crystal  symmetry  theory  CBM effective mass [m_e]
cubic SrCaHfTiO<sub>6</sub>  F-43m  r2SCAN  0.76
monoclinic Sr<sub>2</sub>LaNbO<sub>6</sub>  P2<sub>1</sub>/c  r2SCAN  1.10
monoclinic LiEu<sub>2</sub>RuO<sub>6</sub>  P2<sub>1</sub>/c  r2SCAN  20.00
In2SnO5  Pnma  r2SCAN  0.20
monoclinic NiMn<sub>2</sub>O<sub>6</sub>  C2/m  r²SCAN+U+rVV10  1.60
monoclinic PbCd<sub>2</sub>CoF<sub>8</sub>  P2/m  r²SCAN+U  1.10
rhombohedral Y<sub>3</sub>RuO<sub>6</sub>  R-3  r2SCAN  7.90
Cs3Ge2Cl7  I4/mmm  r²SCAN+rVV10  0.31
rhombohedral ZrS<sub>2</sub>Br<sub>12</sub>  R-3m  r²SCAN+rVV10  0.41
triclinic C<sub>18</sub>H<sub>20</sub>O<sub>2</sub>  P-1  r²SCAN+rVV10  7.10
cubic NaIn<sub>2</sub>AlF<sub>6</sub>  Fm-3m  r2SCAN  0.47
orthorhombic Fr<sub>2</sub>MnTe<sub>2</sub>  Ibam  r²SCAN+rVV10  0.31